Calculations on Ta₂Se₂S (space group R3m) with r2SCAN+rVV10 yield a net magnetization of 0.0 μB per atom.
With r²SCAN, we obtain for Os₄AlSi₃ (space group I4/mmm) a net magnetization of 0.0 μB per atom.
Calculations on CuMo3S4 (space group P-1) with r²SCAN yield a net magnetization of 0.0 μB per atom.
Calculations on LuAgTe2 (space group P3m1) with r2SCAN+rVV10 yield a net magnetization of 0.0 μB per atom.
With r²SCAN, we obtain for Cu₂InNbSe₄ (space group Ama2) a net magnetization of 0.0 μB per atom.
With r²SCAN, we obtain for AcAuAl (space group Pnma) a net magnetization of 0.0 μB per atom.
Calculations on Rh4H3 (space group Pm-3m) with r2SCAN+rVV10 yield a net magnetization of 0.5 μB per atom.
Calculations on RbBiSc2O6 (space group R-3) with r²SCAN yield a net magnetization of 0.0 μB per atom.